At the rev-vdW-DF2 level, substitutional Rh at the Ti site 2.8 Å below the Si/Ti-terminated C54-TiSi2(131) surface (shortest axis a, longest axis c) shows a h_Rh above the clean-surface top atomic plane of -3.00 Å, an off-centre displacement of the rhodium atom of 0.19 Å, a distance between Rh and the closest Si atom of 2.49 Å, a Bader net atomic charge Q(Rh) of -0.80 e and a greatest distance moved by a host atom of 0.37 Å.

At the rev-vdW-DF2 level, a substitutional Rh atom in the top layer of W(110) shows a h_Rh above the clean-surface top atomic plane of -0.07 Å, an off-centre displacement of the rhodium atom of 0.07 Å, a distance between Rh and the closest W atom of 2.67 Å, a Bader net atomic charge Q(Rh) of -0.77 e and a greatest distance moved by a host atom of 0.04 Å.

According to rev-vdW-DF2, Rh_Ta in ε-TaN(10-11) (N termination, site depth 3.3 Å) has a h_Rh above the clean-surface top atomic plane of -2.98 Å, an off-centre displacement of the rhodium atom of 0.43 Å, a distance between Rh and the closest N atom of 2.07 Å, a distance between Rh and the closest Ta atom of 2.51 Å, a Bader net atomic charge Q(Rh) of -0.02 e and a greatest distance moved by a host atom of 0.09 Å.